Simulation summary

Calculations on orthorhombic O₂SnZn (Imma, no. 74) (under an applied pressure of 6 GPa) with HSE06@PBE yield a calculated band gap of 1.66 eV. With rev-vdW-DF2, we obtain for tetragonal CdO₃Sn₂ (P4/nmm, no. 129) (at the lattice parameters of Sn₂ZnO₃) a density of states within about 0.4 eV of the Fermi level of 0.200 states/eV per atom. Calculations on monoclinic ordered Si₀.₅Ge₂.₅Sb₄ (Pm, no. 6) with r2SCAN meta-GGA yield a density of 4.814 g/cm³, a mean distance to the nearest neighbour of 2.679 Å, a lattice constant a of 11.04 Å, a lattice constant b of 4.406 Å, a lattice constant c of 11.13 Å and a β of the conventional cell of 119.6 °. With r2SCAN meta-GGA, we obtain for LaPd2Al3 (P6/mmm) a density of states within about 0.2 eV of the Fermi level of 0.436 states/eV per atom, a shear modulus (Hill average) of 57.97 GPa, a Young's modulus (Hill average) of 148.6 GPa, an elastic constant C11 of 181.3 GPa, an elastic constant C12 of 67.09 GPa and an elastic constant C13 of 79.36 GPa.